| compound | symmetry | theory | Frohlich coupling (hole) | Frohlich coupling (electron) |
|---|---|---|---|---|
| SnAg2GeS4 | Pmn21 | r²SCAN | 1.1 | 1.1 |